Calculated properties

compound	case	method	largest F-Ti-F angle [degrees]
gaseous TiF4(AsH3)	name: (arsine)tetrafluorotitanium	ωB97X-D3(BJ)	117
gaseous TiF4(AsH3)⁻	doublet, anion of: (arsine)tetrafluorotitanium	ωB97X-D3(BJ)	124